Within DD-r2SCAN, an As-for-Al substitution in aluminum nitride (lowest-energy configuration for each charge state) (remark: not checked against measurements) is found to have a lowest principal elastic dipole moment at charge -2 and E_F = E_v (positive sign: defect expands the lattice) of 12.6 eV, a second-largest principal value of the elastic dipole tensor P_ij at q = -2 with the Fermi level at the valence band edge (positive sign for expansion) of 20.2 eV and a largest elastic dipole eigenvalue at charge -2, Fermi energy at the valence-band maximum (positive if the lattice expands) of 27.3 eV.
A Zn-on-Ga antisite defect paired with a Zn-on-Ga antisite defect in monoclinic IGZO (space group P2/m, #10) (Ga and Zn ordered in rows, charge -1, spin 1/2, about Cs symmetry, nucleus: Zn with 4 O at 1.96 to 2.04 Å, part of the defect, 2.04 Å from the atom with the most spin, mean of 2 alike) was studied in hybrid DFT (HSE06) (remark: the isotropic part lacks core polarization), where its ⁶⁷Zn isotropic hyperfine interaction A_iso equals -12.8 MHz and its ⁶⁷Zn dipolar hyperfine coupling T (A∥ = a_iso + 2T) equals -0.57 MHz.
a vacancy of Se in free-standing monolayer 1T-ZrSe2 was studied in hybrid DFT (HSE06) (remark: such sites, shapes and spins missed their lab check), where its net spin polarization N_↑ − N_↓ in the +2 charge state equals 0.0 Bohr magnetons.
Within hybrid DFT (HSE06), interstitial H in amorphous In-Ga-Zn oxide (In:Ga:Zn = 2:2:1) (168-atom sample no. 6) (remark: a learned potential made the glass; the activation energy is too high, to judge by measurements; corrected for the glass's own relaxation) is found to have a long-range migration barrier from the lowest-energy site, charge state +1 of 1.26 eV.